At the r2SCAN level, Y2Cr4Co3C3 (C2/c) shows an average volume of yttrium atoms by Bader partitioning of 13.4 Å3, an average volume of chromium atoms by Bader partitioning of 10.4 Å3, an average volume of cobalt atoms by Bader partitioning of 16.8 Å3 and an average volume of carbon atoms by Bader partitioning of 11.1 Å3.

According to r²SCAN+rVV10, C13H20BrNO2 (P-1) has an average volume of carbon atoms by Bader partitioning of 9.4 Å3, an average volume of hydrogen atoms by Bader partitioning of 5.9 Å3, an average volume of oxygen atoms by Bader partitioning of 16.8 Å3, an average volume of nitrogen atoms by Bader partitioning of 7.2 Å3 and an average volume of bromine atoms by Bader partitioning of 41.7 Å3.

According to r²SCAN+U+rVV10, TlPbMnCl6 (P1) has an average volume of thallium atoms by Bader partitioning of 28.7 Å3, an average volume of lead atoms by Bader partitioning of 25.8 Å3, an average volume of manganese atoms by Bader partitioning of 9.6 Å3 and an average volume of chlorine atoms by Bader partitioning of 27.4 Å3.

According to r²SCAN+U+rVV10, K2CdFeCl6 (P-1) has an average volume of potassium atoms by Bader partitioning of 21.7 Å3, an average volume of cadmium atoms by Bader partitioning of 15.4 Å3, an average volume of iron atoms by Bader partitioning of 10.8 Å3 and an average volume of chlorine atoms by Bader partitioning of 29.8 Å3.

According to r²SCAN+rVV10, Ba2ErCl7 (P21/c) has an average volume of barium atoms by Bader partitioning of 25.7 Å3, an average volume of erbium atoms by Bader partitioning of 14.4 Å3 and an average volume of chlorine atoms by Bader partitioning of 29.5 Å3.

According to r²SCAN+rVV10, K3Ce3PuSe8 (R-3m) has an average volume of potassium atoms by Bader partitioning of 22.1 Å3, an average volume of cerium atoms by Bader partitioning of 20.9 Å3, an average volume of plutonium atoms by Bader partitioning of 21.1 Å3 and an average volume of selenium atoms by Bader partitioning of 40.6 Å3.

At the r2SCAN level, ZrTiSb (P4/nmm) shows an average volume of zirconium atoms by Bader partitioning of 17.5 Å3, an average volume of titanium atoms by Bader partitioning of 13.9 Å3 and an average volume of antimony atoms by Bader partitioning of 30.4 Å3.

At the r2SCAN level, UPSe (P4/nmm) shows an average volume of uranium atoms by Bader partitioning of 19.6 Å3, an average volume of phosphorus atoms by Bader partitioning of 19.9 Å3 and an average volume of selenium atoms by Bader partitioning of 25.9 Å3.

According to r²SCAN+rVV10, Bi3ScS6 (P21/m) has an average volume of bismuth atoms by Bader partitioning of 23.0 Å3, an average volume of scandium atoms by Bader partitioning of 10.9 Å3 and an average volume of sulfur atoms by Bader partitioning of 26.9 Å3.

According to r2SCAN, Sc2MgNb (Cmmm) has an average volume of scandium atoms by Bader partitioning of 15.3 Å3, an average volume of magnesium atoms by Bader partitioning of 26.5 Å3 and an average volume of niobium atoms by Bader partitioning of 30.7 Å3.

According to r2SCAN, TiNbMo2 (P4/mmm) has an average volume of titanium atoms by Bader partitioning of 10.4 Å3, an average volume of niobium atoms by Bader partitioning of 15.3 Å3 and an average volume of molybdenum atoms by Bader partitioning of 19.5 Å3.

According to r2SCAN, CaAu2Bi (Fm-3m) has an average volume of calcium atoms by Bader partitioning of 13.2 Å3, an average volume of gold atoms by Bader partitioning of 26.7 Å3 and an average volume of bismuth atoms by Bader partitioning of 25.7 Å3.